- Ag2Al3CuW2 (space group P4mm, #99): r2SCAN+SOC density of states within about 0.4 eV of the Fermi level 0.538 states/eV per atom
- CrMoNb6(100) surface (space group I4/mmm, #139), d_slab = 6.8 Å: r2SCAN (remark: doubtful: the cells may be in different spin or electronic states, so their differences needn't come from the stated change) density of states within about 0.2 eV of the Fermi level 0.873 states/eV per atom
- CsTiTeSe (space group Cc): PBEsol shear modulus (Hill average) 5.74 GPa, Young's modulus (Hill average) 15.05 GPa, highest zone-centre vibration of the computed cell 341.4 cm⁻¹, largest spin moment on one atom 0.806 μB, energy of mixing from CsTiTe2 and CsTiSe2 in the C2/c structure 3.703 meV/atom, Poisson's ratio (Hill average) 0.311
- Ti4N3 (space group Cmmm): HSE06 density of states within about 0.4 eV of the Fermi level 0.376 states/eV per atom
- Y3MnAlPS6 (space group P1), middle pair: HSE06 (remark: not the ground state) computed widest gap near the Fermi level 0.611 eV, computed gap between filled and empty levels 0.611 eV, net spin moment of the cell 8 μB, largest spin moment on one atom 4.138 μB, interaction energy of the pair (negative for attraction) 0.705 eV
- hafnium digermanide (space group Cmcm, #63): r2SCAN+D3(BJ) formation energy -0.52 eV per atom
- As2EuRu2(101) surface (space group I4/mmm, #139), d_slab = 11.6 Å: r2SCAN net magnetic moment 1.42 μB per atom
- baddeleyite (zirconium oxide), tin incorporated on the zirconium sublattice, on 1 of 8 sublattice sites: r2SCAN+rVV10 substitution energy 6.08 eV
- HgS2Zr (space group R-3m, #166): SG4 (remark: doubtful: it includes the strain energy of another functional's geometry) formation energy -1.08 eV per atom
- NiScZn4 (space group Pmma, #51): HSE06 density of states within about 0.4 eV of the Fermi level 0.384 states/eV per atom
- Ga4MnTi (space group P4/mmm, #123), vanadium incorporated on the titanium sublattice, on 1 of 4 sublattice sites: r2SCAN+rVV10 (remark: doubtful: the cells may be in different spin or electronic states, so their differences needn't come from the stated change) density of states within about 0.4 eV of the Fermi level 0.424 states/eV per atom, net spin moment of the cell 3.447 μB
- Al7Ti3 (space group P-1, #2), gallium incorporated on the aluminum sublattice (site 3 of 4), on 1 of 21 sublattice sites: r2SCAN+SOC density of states within about 0.4 eV of the Fermi level 0.435 states/eV per atom